With HSE06, we obtain for the (1 0 0) surface plane of SrCaMgAsSb [#36] (6.7 Å thick layer) a surface formation energy of 0.9 J m-2.
Calculations on a neutral Al vacancy in V6AlSn [Pm-3] (32-atom cell) with PBEsol+DMFT yield a largest paramagnetic-state d-shell local moment at long times of 0.394 Bohr magnetons and a largest instantaneous d-shell magnetic moment of 1.959 Bohr magnetons.
Calculations on a neutral vacant zinc site in intermetallic Ba₃Mg₄Zn₄ [#121] (33-atom supercell) with PBEsol yield a DOS near EF (about ±0.4 eV) of 0.810 states/eV per atom.
Calculations on EuTiO₃Cl [#12] with HSE06 yield a net magnetization of 1.0 μ_B/atom.
With vdW-DF3-opt2, we obtain for the zirconium titanium tungsten telluride ZrTiWTe₆ [#149] a DOS near EF (about ±0.4 eV) of 0.617 states/eV per atom.
With PBEsol, we obtain for the (3 1 1) surface plane of polonium (Po) [#221] (6.0 Å thick layer) a workfunction of 4.6 eV.
With HSE06, we obtain for platinum-site palladium in intermetallic NbRhPtCu [#119] (substituted fraction x = 1/8) a DOS near EF (about ±0.4 eV) of 0.331 states/eV per atom.
Calculations on the (0 1 0) surface plane of indium bismuth sulfide InBiS₂ [#11] (11.1 Å thick layer) with HSE06 yield an IP of 5.4 eV.
With PBEsol+DMFT, we obtain for platinum-site manganese in intermetallic Y₃Pt₂AuZn₃ [#157] (substituted fraction x = 1/6) a largest paramagnetic-state d-shell local moment at long times of 3.238 Bohr magnetons and a largest instantaneous d-shell magnetic moment of 3.422 Bohr magnetons.
With LDA, we obtain for the (1 1 0) surface plane of lanthanum nickel silicide La₃Ni₂Si₃ [#63] (7.6 Å thick layer) a workfunction of 3.3 eV.
Calculations on the (1 1 0) surface plane of intermetallic FeRhPdZn [#216] (6.3 Å thick layer) with MACE-MPA-0 (machine-learned potential) yield a surface formation energy of 1.5 J m-2.
Calculations on carbon-site silicon (next to 6 V) in tantalum niobium vanadium carbide Ta₂Nb₂V₃C₇ [#166] (14.3% Si doping) with HSE03 yield a DOS near EF (about ±0.4 eV) of 0.445 states/eV per atom.